formula & system & method & remark & average length of the bonds undergoing the stretching vibration [angstrom] & k$_∥$ (Cartesian, interatomic, along the bond) [eV/Å²] \\
\hline
(101)-oriented alpha-cristobalite SiO$_2$ with 4.9 Q3 Si-OH surface sites per nm² & band of the Si-O stretch of OH bonded to Mg and Si (one mode per cell) at the reacting site after the step Mg-O-H* + Hf(NMe2)4 → Mg-O-Hf(NMe2)3* + HNMe2 (earlier: MgCp2 binds at O-H and loses Cp as CpH, then H2O replaces the grafted group's Cp with OH, releasing CpH), cell area 1.6 nm² & r2SCAN+rVV10 & the product may have lower forms & 1.668 & 20.5 \\